Calculated properties

| Compound | Symmetry | System | Functional | Remark | Result | observed |
|---|---|---|---|---|---|---|
| Sc6FeAl2 | P-62m | - | r2SCAN | - | magnetic moment 0.1 μB per atom | - |
| CaAs2P | P-1 | (1-10) surface | r2SCAN+rVV10 | - | surface energy 0.7 J/m² | - |
| o-N4Zr3 | - | cobalt interstitial | r2SCAN | may include the filling of a band | binding energy of one added Co atom -2.04 eV | - |
| BaTe3Zr | Pnma, orthorhombic | - | r2SCAN | - | density 5.91 g/cm³; energy above competing phases 11 meV/atom; cohesive energy 4.38 eV/atom | - |
| CuGaTeS | Cc | - | r2SCAN | - | energy of the cheapest swap of two unlike atoms 0.94 eV | - |
| MgNiIr | Imma | - | r2SCAN+rVV10 | - | formation energy -0.2 eV per atom | - |
| orthorhombic Ru2Si3 | - | - | r2SCAN | - | formation energy -0.6 eV per atom | - |
| γ-Au5Zn8(110) surface | - | - | r2SCAN | - | surface energy 1.0 J/m² | - |
| FeB-type BMn | Pnma, orthorhombic | - | r2SCAN | - | formation energy -0.5 eV per atom | formation enthalpy = -75.3 kJ/mol (298 K) |
| BeSe4Zn3 | I-42m, tetragonal | - | G0W0 from r2SCAN, before the exciton | - | calculated band gap by G0W0, before the exciton 3.39 eV | - |
| OSc2 | P-3m1, trigonal | - | r2SCAN | - | density 3.81 g/cm³; energy above competing phases 30 meV/atom; cohesive energy 5.75 eV/atom; states at Fermi level 0.41 per eV per atom | - |
| Ti2VIn | Cmcm | - | r2SCAN+rVV10 | - | shear modulus 60 GPa; Young's modulus 151 GPa | - |
| BeCu2GeSe4(112) surface | I-42m, tetragonal | - | RPBE | relaxed again to a volume 8% larger than its try's | adsorption energy of H by RPBE -0.36 eV | - |
| O4TaV | I4_1md, tetragonal | neutral tantalum vacancy | r2SCAN | - | change of the net moment by a vacancy -5 μB | - |
| Cd3V2O8 | Pmc21 | neutral O vacancy | r2SCAN | - | change of the net moment by a vacancy 0.00 μB | - |
| Lu2O7Zr2 | C2/m, monoclinic | - | r2SCAN+U ΔSCF, scaled to measurement | - | estimated energy of Ce³⁺'s lowest 4f-5d absorption 3.35 eV | - |
| C3N4Zr8 | C2/m, monoclinic | dilute As solute | r2SCAN | - | heat of solution of As 0.19 eV; heat of solution of As at saturation 2.97 eV; change of volume by one atom of As 14.9 Å³ | - |
| HfOS | P213 | - | r2SCAN | - | bulk modulus 151 GPa | - |
| Hf6NiSb2 | P-62m, hexagonal | - | r2SCAN | - | bulk modulus 133 GPa | - |
| CdS3Zn2 | C222_1, orthorhombic | - | r2SCAN | - | volume 21 Å³ per atom | - |
| O10Sr4Ta3 | I4/mmm, tetragonal | - | a learned potential, on slabs that it relaxed and DFT didn't | - | mean surface energy of the equilibrium shape, from slabs that a learned potential relaxed and DFT didn't 1.044 J/m²; share of the equilibrium shape on its main form of face, from slabs that a learned potential relaxed and DFT didn't 47 %; flatness of the equilibrium shape, from slabs that a learned potential relaxed and DFT didn't 1.21; elongation of the equilibrium shape, from slabs that a learned potential relaxed and DFT didn't 1; sphericity of the equilibrium shape, from slabs that a learned potential relaxed and DFT didn't 0.91 | - |
| Bi3SbSe6 | Cm, monoclinic | - | r2SCAN+rVV10 | - | shear modulus 20 GPa; Young's modulus 51 GPa | - |
| Hf4N4V | I4/m, tetragonal | - | r2SCAN | - | largest atomic moment 1.33 μB; magnetisation 0.13 T; size of the spin polarisation at Fermi level 57 %; lead of parallel spins over the best other order 4 meV per magnetic atom | - |
| In2O5Zn2 | R3m, rhombohedral | - | HSE06 | - | calculated least direct gap 2.46 eV | - |
| Pr2ScSi4Tb2 | P2_1/c, monoclinic | - | r2SCAN | 4f moments left out; the magnetic order is undecided | magnetic moment 0.1 μB per atom | - |
| Au3CaGa3 | P2_1/m, monoclinic | - | r2SCAN | - | density 10.35 g/cm³; energy above competing phases 38 meV/atom; cohesive energy 3.44 eV/atom; states at Fermi level 0.36 per eV per atom | - |
| ZnZr2(001) surface | I4/mmm, tetragonal | - | r2SCAN | - | work function 4.0 eV | - |
| rock salt MgO | - | no spin | r2SCAN | - | calculated least direct gap 5.68 eV | MgO (magnesia, Fm-3m): band gap = 7.8 eV |
| GeHfTe4 | Cmc2_1, orthorhombic | - | the study of doping limits (r2SCAN+rVV10, against HSE06's band edges) | - | n-type doping limit below the conduction-band bottom 0.04 eV; p-type doping limit above the valence-band top -0.70 eV | - |
| Ag7Au8F32Sr | I422, tetragonal | - | PBE0 | - | magnetic moment 0.0 μB per atom | - |
| Sc2Zn2In | P4/mbm | (310) surface | r2SCAN | - | surface energy 1.4 J/m² | - |
| BiCd7Hg8O16 | C2/m, monoclinic | - | HSE06 | - | volume 17 Å³ per atom | - |